DFT results

Formula & Symmetry & System & Functional & Remark & ΔE$_{sub}$ [eV] \\
\hline
Sc2S3 & Fddd & V substituting for Sc (site 1 of 2), 1 in 16 & PBEsol & - & 2.99 \\
Hf4InN3 & P63/mmc & P substituting for N (site 2 of 2), 1 in 18 & SCAN+rVV10 & doubtful: it includes the strain energy of another functional's geometry & 3.00 \\
ilmenite-type VCuO$_{3}$ & No. 148 & rhodium replacing copper (Rh$_{\mathrm{Cu}}$), substitution level 1/8 & r2SCAN+D3(BJ)-ATM & doubtful: it includes the strain energy of another functional's geometry & 1.01 \\
ZnY$_{3}$ & No. 123 & cadmium replacing zinc (CdZn), substitution level 1/8 & r2SCAN & - & 0.12 \\
2H-InAs & - & lithium replacing indium (LiIn), substitution level 1/18 & r2SCAN+rVV10 & - & 1.15 \\
auricupride (Cu$_{3}$Au) & - & antimony replacing gold (SbAu), substitution level 1/8 & r2SCAN+rVV10 & doubtful: it includes the strain energy of another functional's geometry & 0.71 \\
Cr$_{3}$C$_{2}$ & No. 63 & nitrogen replacing carbon (NC) (6-fold site), substitution level 1/12 & HSE06 & - & -0.78 \\
TaZrTiSe$_{6}$ & - & cadmium replacing titanium (CdTi) in a sheet, substitution level 1/4 & LDA & doubtful: it includes the strain energy of another functional's geometry & 3.27 \\
Sr2NiCuSb2 & P-6m2 & Al substituting for Ni, 1 in 4 & HSE06 & doubtful: it includes the strain energy of another functional's geometry & -0.17 \\
ScGaAlN3 & P63mc & P substituting for N (next to 3 Al and 1 Sc), 1 in 18 & PBEsol & - & 1.74 \\
Sn$_{2}$Co & No. 140 & germanium replacing cobalt (GeCo), substitution level 1/8 & vdW-DF2 & doubtful: it includes the strain energy of another functional's geometry & 0.67 \\
Ga3AlP4 & C2221 & Pb substituting for Al, 1 in 8 & PBEsol & - & 2.70 \\
hexagonal GaMn$_{3}$ & - & vanadium replacing gallium, substitution level 1/6 & r2SCAN+rVV10 & not the ground state; doubtful & 0.19 \\
PtB & No. 166 & palladium replacing platinum (PdPt), substitution level 1/14 & WC & doubtful: it includes the strain energy of another functional's geometry & 0.20 \\
zinc-blende CdSe & No. 216 & bismuth replacing cadmium (BiCd), substitution level 1/16 & HSE06 & doubtful: it includes the strain energy of another functional's geometry & 2.67 \\
Al$_{2}$GaInSb$_{4}$ & No. 38 & zinc replacing gallium (ZnGa) (site 2 of 2), substitution level 1/4 & HSE06 & - & 0.73 \\
Ti$_{3}$CrC$_{2}$N$_{2}$ & No. 99 & boron replacing carbon (BC) (next to 1 Cr and 5 Ti), substitution level 1/8 & r2SCAN & doubtful: it includes the strain energy of another functional's geometry & 1.08 \\
Mg3BN3 & P63/mmc & Mn substituting for Mg (3-fold site), 1 in 24 & r2SCAN+rVV10 & - & 1.22 \\
LaSrSi$_{4}$ & No. 119 & barium replacing strontium (BaSr), substitution level 1/9 & HSE06 & doubtful: it includes the strain energy of another functional's geometry & 0.18 \\
AlCr$_{2}$C MAX phase & No. 194 & tantalum replacing chromium (TaCr), substitution level 1/16 & r2SCAN & doubtful: the cells may be in different spin or electronic states, so their differences needn't come from the stated change & -1.62 \\
Al$_{4}$Ag$_{6}$Y & No. 187 & indium replacing silver (InAg) (11-fold site), substitution level 1/18 & mBEEF & doubtful: it includes the strain energy of another functional's geometry & 0.35 \\
Ca2RuIr3Si4 & P-4m2 & Fe substituting for Ru, 1 in 4 & PET-OMat-S (machine-learned potential) & - & 0.79 \\
delafossite CuLaO$_{2}$ & - & phosphorus replacing copper (PCu), substitution level 1/8 & r2SCAN & - & -0.39 \\
RhKTe$_{2}$ & No. 160 & manganese replacing rhodium (MnRh), substitution level 1/7 & MS0 & doubtful: it includes the strain energy of another functional's geometry & 0.62 \\